Calculated properties

## MgCdB4C4 (space group P2/m)
SevenNet-0 (machine-learned potential) results
frequency of the lowest Γ-point optical mode (negative values denote imaginary frequencies): 21.19 cm-1

## KTlCl2 (space group P-3m1)
DFT (LDA) results
frequency of the lowest Γ-point optical mode (negative values denote imaginary frequencies): 50.83 cm-1

## IrRhAl2 (space group P4/mmm), -1% biaxial strain in the (001) plane
DFT-PBEsol results
frequency of the lowest Γ-point optical mode (negative values denote imaginary frequencies): 125.2 cm-1

## Co3LaB (space group Pm-3m)
DFT (LDA) results
frequency of the lowest Γ-point optical mode (negative values denote imaginary frequencies): 92.09 cm-1